Computed values

Formula, System, Theory, Remark, Result
gas-phase reaction SiCl3(CH2CH2CH3) + SiH(OSiH3)3 → Si(OSiH3)3(SiCl2(CH2CH2CH3)) + HCl, second reactant: a molecular model of a hydride; surface modeled: silica, PBE0-D3(BJ)//ωB97X-D3(BJ), not checked against measurements, enthalpic barrier at 298 K from infinitely separated reactants along the singlet reaction path 212.5 kJ mol⁻¹
the gas-phase reaction SiBr2I2 → SiBr2 + I2, -, rev-vdW-DF2//PBE0-D3(BJ), the same calculation in ωB97M-V missed its lab check on main-group barriers, ΔH‡ at 298 K for one step 250.3 kJ mol⁻¹
gas-phase reaction Si(vinyl)(NMe2)3 → SiH(NMe2)3 + C2H2, -, CCSD(T)//PBE0-D3(BJ), not checked against measurements, "enthalpy of activation, ΔH‡, at T = 298 K for one step 369.9 kJ mol⁻¹"
gas-phase oxidative addition CoCp(CO) + HCl → CoHCpCl(CO), -, r2SCAN-D4//ωB97X-D3(BJ), the same calculation in ωB97M-V missed its lab check on activation energies, "Δ‡H at 298 K (triplet PES, referenced to separated reactants) 9.7 kJ mol⁻¹"
gas-phase reaction MoCl5 + HOSiH2OSiH2OH → Mo(OSiH2OSiH2OH)Cl4 + HCl, path: proton relay through the neighboring OH; second reactant: a molecular model of a pair of neighbouring silanols; surface modeled: silica, r2SCAN-D4//ωB97X-D3(BJ), not checked against measurements; the direct proton transfer may be lower, activation enthalpy at 298 K relative to the separated reactants on the doublet surface -22.3 kJ mol⁻¹
gas-phase reaction Se(iBu)2 → SeH(iBu) + Me2C=CH2, -, PBE0-D3(BJ), not checked against measurements, "enthalpy of activation, ΔH‡, at T = 298 K for one step 266.9 kJ mol⁻¹; entropy of activation at 298 K and 1 bar (one step) 19 J/(mol K)"
gas-phase reaction AlH3(NEtMe2) + NH3 → AlH2(NH2)(NEtMe2) + H2, -, ωB97M-V//PBE0-D3(BJ), not checked against measurements; the barrier from the reactants' complex may be much higher, "single-step enthalpy barrier at 298 K from separated reactants 73.9 kJ mol⁻¹; one-step free-energy barrier at T = 298 K and p = 1 bar, measured from the isolated reactants 119 kJ mol⁻¹; one-step free-energy barrier at T = 500 K and p = 1 bar, measured from the isolated reactants 150 kJ mol⁻¹; one-step free-energy barrier at T = 700 K and p = 1 bar, measured from the isolated reactants 180 kJ mol⁻¹"
gas-phase reaction SiF4 + H2O → SiF3(OH) + HF, -, CCSD(T)//PBE0-D3(BJ), not checked against measurements; the barrier from the reactants' complex may be much higher, single-step enthalpy barrier at 298 K from separated reactants 107.0 kJ mol⁻¹